formula	system	method	remark	transition level above valence band of 4H-SiC (-3/-4) [eV]	transition level below conduction band of 4H-SiC (-3/-4) [eV]	transition level above valence band of amorphous SiO2 (-3/-4) [eV]	transition level below conduction band of amorphous SiO2 (-3/-4) [eV]
Si-site vacancy close to the SiO$_2$/4H-SiC interface, model 4 with SiO$_2$ on both polar faces	C-coordinated site (CN = 4) in 4H-SiC, d = 1.3 Å from interface 2, (000$\bar{1}$) C face in contact with SiO$_2$	HSE	one site in one model; one charge is only metastable; this method missed its lab check	4.47	-1.33	6.97	0.51